CoInO6Sr (space group P-31c, no. 163) by PET-OMat-S (machine-learned potential) -> mean atomic volume 14.4 A^3/atom
PtMoO4 (space group P-1) by MS-PBEl (remark: doubtful: it includes the strain energy of another functional's geometry) -> ΔHf -1.04 eV atom⁻¹
AsIn2LiS2 (space group I-4m2, no. 119) by DFT-PBEsol -> mh* (harmonic average over directions) 0.255 m0, modulus of rigidity (Hill average) 19.62 GPa, VRH Young's modulus 51.10 GPa, c11 88.68 GPa, c12 22.23 GPa
Mn2ScZn4 (space group I4/mmm, no. 139) by DFT-r2SCAN (remark: not the ground state) -> c13 46.72 GPa, c33 156.9 GPa, c44 43.46 GPa, highest spin moment of any atom 3.841 Bohr magnetons, ν (Hill average) 0.262, longitudinal sound speed in the polycrystalline material 4.987 km s⁻¹
CuIO6Sr (space group P312, no. 149) by PBEsol+DMFT -> largest long-lived d-shell local moment in the paramagnetic state 1.604 Bohr magnetons, maximum equal-time d-shell moment 1.690 Bohr magnetons
La4SbScSe2 (space group P2/m, no. 10) by SevenNet-l3i5 (machine-learned potential) (remark: doubtful: it relaxed to a cell whose proportions differ from the given one's by over 8%) -> lowest ω_opt(Γ) (< 0 if imaginary) -76.67 cm^-1
Cu2Se3Si (space group Cc, no. 9), (010)-plane biaxial strain: +1.5% by MACE-MPA-0+D3(BJ) (machine-learned potential) -> mean atomic volume 20.6 A^3/atom
La8P4SSe2 (space group C2/m, no. 12), [010] axis strained by -2.4%, remaining dimensions unchanged by DFT-HSE06 -> average DOS within approximately ±0.4 eV of the Fermi level 0.418 states/eV per atom, ΔE vs. the undeformed cell 8.974 meV/atom, uniaxial normal stress (compression negative) -4.359 GPa